r²SCAN run on BiAl(BO₃)₂ (space group R3̄) finished: bulk modulus B = 172 GPa
r²SCAN run on LuCuS2 (space group Pnma) finished: bulk modulus B = 80 GPa
r²SCAN run on Ba₈Ta₇O₂₄ (space group P3m1) finished: bulk modulus B = 130 GPa
r²SCAN+rVV10 run on B2 RuGa finished: bulk modulus B = 234 GPa
r²SCAN run on NaAlTe₂ (space group I4̄2d) finished: bulk modulus B = 24 GPa
r²SCAN+rVV10 run on K₂Ni(NO₃)₄ (space group Cc) finished: bulk modulus B = 26 GPa
r²SCAN run on NiZr₂S₄ (space group Cm) finished: bulk modulus B = 78 GPa
r²SCAN run on Zn₁₆MnHf₁₅O₄₈ (space group R3) finished: bulk modulus B = 193 GPa
r²SCAN run on UPt₂Zn₄ (space group P4₂/mnm) finished: bulk modulus B = 122 GPa
r²SCAN+rVV10 run on In₇RhAs₈S₃₂ (space group I4̄) finished: bulk modulus B = 23 GPa
r²SCAN run on Mg3Ag2 (space group I4/mmm) finished: bulk modulus B = 61 GPa
r²SCAN+rVV10 run on CuInGeS₄ (space group I4̄) finished: bulk modulus B = 51 GPa
r²SCAN run on Hf₆C₅ (space group C2/m) finished: bulk modulus B = 209 GPa
r²SCAN+rVV10 run on beta-KBiSe₂ finished: bulk modulus B = 38 GPa
r²SCAN+rVV10 run on Y₅AsSe₄ (space group Immm) finished: bulk modulus B = 86 GPa
r²SCAN run on Na₂CuIn₂ (space group R3̄m) finished: bulk modulus B = 32 GPa